First-principles data

Q: What does PBEsol give for SnPbMg2Se2Te2 (space group P3m1) ((0001) plane strained biaxially by -3%, remaining dimensions unchanged)?
A: The strong-absorption onset (α = 10 μm⁻¹) is 1.965 eV, the reflectivity at 589 nm is 39.57 %, the index of refraction n for 589 nm light is 4.274, the k at 589 nm is 0.689, the index of refraction n for 193 nm light is 1.338 and the k at 193 nm is 2.018.